## free-standing HfO2 slab (parent phase: non-polar orthorhombic Pbcn, orientation: (010), cation layers: 6), Miller indices referred to a 4.9 × 5.7 × 5.2 Å cell, 2 H2O adsorbed per 25 Å² surface cell on each side
one-shot HSE06 on r2SCAN+rVV10 orbitals and geometries results
remark: not checked against measurements; it may have no barrier to the lower form; sensitive to the arrangement of H; only metastable
ionisation energy change ΔIE from the bare film (bulk band-edge reference, two-face average): -1.09 eV

## free-standing (011) slab of polar orthorhombic (Pca21) Hf0.5Zr0.5O2 with 8 cation layers, polar axis along c, alternating Hf/Zr layers, 1 OH⁻ added to the positive face and 1 H⁺ to the negative face per 1×2 cell (75 Å²)
one-shot HSE06 on r2SCAN+rVV10 orbitals and geometries results
remark: not checked against measurements; the bare film is only metastable; sensitive to the arrangement of H
ionisation energy change ΔIE from the bare film (bulk band-edge reference, two-face average): 0.38 eV

## free-standing ZrO2 slab (parent phase: non-polar orthorhombic Pbcn, orientation: (111), cation layers: 5), Miller indices referred to a 5.0 × 5.6 × 5.2 Å cell, 2 H2O adsorbed per 48 Å² surface cell on each side
r2SCAN+rVV10 results
remark: not checked against measurements; the Pbcn crystal isn't quite a minimum; the bare film is only metastable; it may have no barrier to the lower form; sensitive to the arrangement of H; only metastable
ionisation energy change ΔIE from the bare film (bulk band-edge reference, two-face average): 0.08 eV